Simulation summary

Pb<sub>4</sub>Pt [Ccce] by optB88-vdW → lowest Γ-point phonon frequency excluding acoustic modes (imaginary reported as negative) 27.85 cm^-1
ordered ZnS<sub>0.8</sub>Se<sub>0.2</sub> [R3m] by PBE → lowest Γ-point phonon frequency excluding acoustic modes (imaginary reported as negative) 49.05 cm^-1
SnBiSbTe4 [R3m] by LDA → lowest Γ-point phonon frequency excluding acoustic modes (imaginary reported as negative) 35.52 cm^-1
CdGePAs [R3m] by MACE-MPA-0 (machine-learned potential) → lowest Γ-point phonon frequency excluding acoustic modes (imaginary reported as negative) 43.61 cm^-1
TiNbSi4 [Amm2] by PET-MAD-S 1.6 (machine-learned potential) → lowest Γ-point phonon frequency excluding acoustic modes (imaginary reported as negative) 155.0 cm^-1
L10 NiPd [P4/mmm] by MACE-MPA-0 (machine-learned potential) → lowest Γ-point phonon frequency excluding acoustic modes (imaginary reported as negative) 166.5 cm^-1
TiIrO4 [Cmmm] by PBE → lowest Γ-point phonon frequency excluding acoustic modes (imaginary reported as negative) -105.1 cm^-1
ordered Sc<sub>0.5</sub>In<sub>0.5</sub>N [I4<sub>1</sub>/amd] by PET-MAD-S 1.6 (machine-learned potential) → lowest Γ-point phonon frequency excluding acoustic modes (imaginary reported as negative) 149.9 cm^-1
Ni<sub>4</sub>Fe [C2/m] by EAM (force field) → lowest Γ-point phonon frequency excluding acoustic modes (imaginary reported as negative) 193.3 cm^-1
LiAsSe<sub>2</sub> [C2/m] by PBEsol → lowest Γ-point phonon frequency excluding acoustic modes (imaginary reported as negative) 68.34 cm^-1
SnPbSSe [R3m] by MACE-MPA-0 (machine-learned potential) → lowest Γ-point phonon frequency excluding acoustic modes (imaginary reported as negative) 25.00 cm^-1
GeSb<sub>2</sub>Se<sub>2</sub>Te<sub>2</sub> [R3m] by LDA → lowest Γ-point phonon frequency excluding acoustic modes (imaginary reported as negative) 40.79 cm^-1
MoWS<sub>2</sub>Te<sub>2</sub> [Cm] by PET-OMAD-S+D3(BJ) (machine-learned potential) → lowest Γ-point phonon frequency excluding acoustic modes (imaginary reported as negative) 114.7 cm^-1
In<sub>2</sub>Cu<sub>3</sub>ScO<sub>6</sub> [C2/m] by SevenNet-0 (machine-learned potential) → lowest Γ-point phonon frequency excluding acoustic modes (imaginary reported as negative) 49.77 cm^-1
Al<sub>3</sub>Ga<sub>2</sub>P<sub>3</sub>As<sub>2</sub> [Cm] by PBEsol → lowest Γ-point phonon frequency excluding acoustic modes (imaginary reported as negative) 76.18 cm^-1
CoMoSi [F-43m] by PBEsol → lowest Γ-point phonon frequency excluding acoustic modes (imaginary reported as negative) 275.8 cm^-1
Bi3Sb [Cm] by PET-OMAD-S (machine-learned potential) → lowest Γ-point phonon frequency excluding acoustic modes (imaginary reported as negative) 53.33 cm^-1
In2TeSe [R3m] by PBE+D3 → lowest Γ-point phonon frequency excluding acoustic modes (imaginary reported as negative) 31.45 cm^-1
Nb2MoN3 [Cmcm] by LDA → lowest Γ-point phonon frequency excluding acoustic modes (imaginary reported as negative) 190.4 cm^-1
WGeSi [I4mm] by PBEsol → lowest Γ-point phonon frequency excluding acoustic modes (imaginary reported as negative) 188.2 cm^-1
SnAuNi<sub>2</sub> [Cmcm] by PET-OMat-S (machine-learned potential) → lowest Γ-point phonon frequency excluding acoustic modes (imaginary reported as negative) 54.50 cm^-1
Ni<sub>2</sub>Fe [P2/m] by PET-OMat-S (machine-learned potential) → lowest Γ-point phonon frequency excluding acoustic modes (imaginary reported as negative) 119.1 cm^-1
Cu<sub>2</sub>NiCo [Pmmm] by MACE-MPA-0 (machine-learned potential) → lowest Γ-point phonon frequency excluding acoustic modes (imaginary reported as negative) 97.48 cm^-1
HgCd<sub>2</sub>SeTe<sub>2</sub> [P3m1] by PET-MAD-S 1.6 (machine-learned potential) → lowest Γ-point phonon frequency excluding acoustic modes (imaginary reported as negative) 15.84 cm^-1